{"compound": "2H-AgAlO2", "system": "+1% uniaxial strain along [0001]", "method": "r2SCAN", "strain energy per atom [meV per atom]": 1.652, "σ (uniaxial, tension positive) [GPa]": 4.743}
{"compound": "ordered Cd0.25Zn0.75O", "space_group": "R3m", "system": "-2.4% biaxial strain in the (11-20) plane, other dimensions held", "method": "r2SCAN", "remark": "doubtful: two programs disagree under PBEsol", "strain energy per atom [meV per atom]": 14.69}
{"compound": "Hg2Zn3S2Te3", "space_group": "R3m", "system": "+1.5% shear strain between [1-100] and [11-20]", "method": "PBEsol", "strain energy per atom [meV per atom]": 0.280, "shearing stress (τ) [GPa]": 0.264}
{"compound": "Cd2HgSe3", "space_group": "Cc", "system": "+0.75% biaxial strain in the (001) plane", "method": "MACE-MPA-0 (machine-learned potential)", "strain energy per atom [meV per atom]": 0.740, "average in-plane stress (tensile positive) [GPa]": 0.516}